DFT results

ZrS2, sheet, +1% biaxial strain in its plane by DFT (PBE) => lowest optical phonon at the zone centre (negative if imaginary) 142.6 cm⁻¹
Zr3Ge3N8 [R3] by PET-OMat-S (machine-learned potential) => lowest optical phonon at the zone centre (negative if imaginary) 91.04 cm⁻¹
CSi3 [R3m] by DFT (PBEsol) => lowest optical phonon at the zone centre (negative if imaginary) 137.0 cm⁻¹
δ-hafnium mononitride, -1.5% biaxial strain in the (001) plane by DFT (PBE) => lowest optical phonon at the zone centre (negative if imaginary) 454.1 cm⁻¹
Zr2PtNiGe2 [P-4m2] by SevenNet-l3i5+D3(BJ) (machine-learned potential) => lowest optical phonon at the zone centre (negative if imaginary) 99.77 cm⁻¹
Ta2NbMoC4 [C2/m] by MACE-MPA-0 (machine-learned potential) => lowest optical phonon at the zone centre (negative if imaginary) -38.85 cm⁻¹
ordered AlAs0.5Sb0.5 [P3m1] by WC => lowest optical phonon at the zone centre (negative if imaginary) 52.97 cm⁻¹
ordered Sr0.5Ca0.5S [R-3m] by DFT (PBE) => lowest optical phonon at the zone centre (negative if imaginary) 123.7 cm⁻¹
GaInAsSb [Pmm2], -1% uniaxial strain along [010] by PET-OMat-S (machine-learned potential) => lowest optical phonon at the zone centre (negative if imaginary) 49.49 cm⁻¹
As2S2Te [I41md] by MACE-MPA-0 (machine-learned potential) => lowest optical phonon at the zone centre (negative if imaginary) -144.4 cm⁻¹
GaAl2Sb3 [P3m1], at 1 GPa by DFT (PBEsol) => lowest optical phonon at the zone centre (negative if imaginary) 42.44 cm⁻¹
NbSiC2 [P-4m2] by RPBE => lowest optical phonon at the zone centre (negative if imaginary) 196.4 cm⁻¹
L10 NiFe [P4/mmm], +3% uniaxial strain along [001] by EAM (force field) => lowest optical phonon at the zone centre (negative if imaginary) 184.9 cm⁻¹
Y2Si3As4O3 [P-421m] by SevenNet-0 (machine-learned potential) => lowest optical phonon at the zone centre (negative if imaginary) 51.21 cm⁻¹
AuPd2 [P-3m1], on the lattice of AuAg2 by DFT (PBEsol) => lowest optical phonon at the zone centre (negative if imaginary) 57.61 cm⁻¹
LaB12Ge [P4/mmm] by MACE-MPA-0 (machine-learned potential) => lowest optical phonon at the zone centre (negative if imaginary) -151.1 cm⁻¹
CaSrHf2O6 [Amm2] by DFT-LDA => lowest optical phonon at the zone centre (negative if imaginary) -97.76 cm⁻¹
1T-NbSe2 [P-3m1] by rev-vdW-DF2 => lowest optical phonon at the zone centre (negative if imaginary) 144.4 cm⁻¹
GaSe (gallium(II) selenide), sheet, +1.6% biaxial strain in its plane by DFT (PBEsol) => lowest optical phonon at the zone centre (negative if imaginary) 53.25 cm⁻¹
In3Ga3P5As [P3m1] by PET-MAD-S 1.6 (machine-learned potential) => lowest optical phonon at the zone centre (negative if imaginary) 34.39 cm⁻¹
stannite Cu2HgSiTe4 by MACE-MPA-0 (machine-learned potential) => lowest optical phonon at the zone centre (negative if imaginary) 38.57 cm⁻¹
HfMoN2 [P-3m1] by PET-OMat-S (machine-learned potential) => lowest optical phonon at the zone centre (negative if imaginary) 134.8 cm⁻¹
BN (boron nitride) [P63/mmc], +2% biaxial strain in the (0001) plane by rVV10 => lowest optical phonon at the zone centre (negative if imaginary) 35.09 cm⁻¹
cubic perovskite strontium titanium oxide, at 4 GPa by DFT (PBEsol) (remark: doubtful) => lowest optical phonon at the zone centre (negative if imaginary) 65.82 cm⁻¹